First-principles data

compound  symmetry  theory  energy of formation [eV per atom]
ordered AlSe0.5S0.5  #187  PET-OMAD-S+D3(BJ) (machine-learned potential)  -0.74